First-principles data

With DFT (PBEsol), we obtain for TaPdAg (I4mm) (remark: without LO-TO splitting) a maximum zone-center phonon frequency (no LO-TO splitting) of 198 cm⁻¹.